Task: estimate the DFT (r2SCAN) result for the substitutional W-Cl pair (both on Cu sites) in cubic Cu (space group #225) (108-site supercell, 4.55 Å apart, on lattice sites 4.37 Å apart, sharing 2 host neighbours).
Answer: change in the relaxation volume on pairing 0.1 Å³, largest displacement of a host atom 0.11 Å, Bader charge of W 0.56 e, shortest W-Cu distance 2.55 Å, displacement of W off the lattice site 0.01 Å and Bader charge of Cl -0.61 e